crystal & space group & method & result \\
\hline
hexagonal cesium vanadium iodide CsVI$_{3}$ & #194 & r2SCAN+U+rVV10 shifted to the HSE06 gap & refractive index for 589 nm light polarised normal to the c axis 2.02; index of refraction along c at a wavelength of 589 nm 2.05 \\
orthorhombic BeRb$_{2}$Se$_{4}$Si & #70 & r2SCAN+rVV10 shifted to the HSE06 gap & RI at 589 nm (along a) 2.21; refractive index for 589 nm light polarised parallel to the b-axis 2.09; index of refraction along c at a wavelength of 589 nm 2.08 \\